{"compound": "Y6TeO12", "space_group": "#148", "system": "conduction-band electrons", "method": "r²SCAN+SOC", "300 K Seebeck coefficient when doped to 1e+18 carriers per cubic centimeter [uV/K]": -476, "300 K Seebeck coefficient when doped to 1e+19 carriers per cubic centimeter [uV/K]": -282, "300 K Seebeck coefficient when doped to 1e+20 carriers per cubic centimeter [uV/K]": -114, "300 K Seebeck coefficient when doped to 1e+21 carriers per cubic centimeter [uV/K]": -32}
{"compound": "Ca4N2S", "space_group": "#63", "system": "conduction-band electrons", "method": "r²SCAN+SOC", "300 K Seebeck coefficient when doped to 1e+18 carriers per cubic centimeter [uV/K]": -398, "300 K Seebeck coefficient when doped to 1e+19 carriers per cubic centimeter [uV/K]": -210, "300 K Seebeck coefficient when doped to 1e+20 carriers per cubic centimeter [uV/K]": -72, "300 K Seebeck coefficient when doped to 1e+21 carriers per cubic centimeter [uV/K]": -38}
{"compound": "InGeTe3", "space_group": "R-3", "system": "holes", "method": "r²SCAN+SOC", "remark": "The undoped crystal's own electrons and holes change the coefficient by 10 μV/K or more up to 10¹⁹ per cm³ at 900 K, and the second set's often at heavier doping and lower temperature too. Those values hang on the gap, and on giving electrons and holes the same relaxation time. r2SCAN usually makes a gap too narrow. HSE06 gives these bands a gap of 0.95 eV", "300 K Seebeck coefficient when doped to 1e+18 carriers per cubic centimeter [uV/K]": 434, "300 K Seebeck coefficient when doped to 1e+19 carriers per cubic centimeter [uV/K]": 245, "300 K Seebeck coefficient when doped to 1e+20 carriers per cubic centimeter [uV/K]": 116, "300 K Seebeck coefficient when doped to 1e+21 carriers per cubic centimeter [uV/K]": 56}
{"compound": "GaAlF6", "space_group": "#148", "system": "conduction-band electrons", "method": "HSE06+SOC", "300 K Seebeck coefficient when doped to 1e+18 carriers per cubic centimeter [uV/K]": -419, "300 K Seebeck coefficient when doped to 1e+19 carriers per cubic centimeter [uV/K]": -227, "300 K Seebeck coefficient when doped to 1e+20 carriers per cubic centimeter [uV/K]": -77}